r2SCAN+rVV10 predicts that one HF molecule on free-standing monolayer h-BN with a divacancy (dissociated and chemisorbed) (remark: bonds of the sheet break open; one such state, which may not be the lowest) has a largest displacement of an atom of the sheet of 0.38 Å and a net spin moment of 0.00 μB.
r2SCAN+rVV10 gives one HF molecule on free-standing graphene with a divacancy (at the bottom of the physisorption potential well) (remark: the molecule can also react with the sheet) a largest displacement of an atom of the sheet of 0.01 Å and a net spin moment of 0.00 μB.